According to SCAN, LiYC (F-43m) has a calculated band gap of 1.03 eV.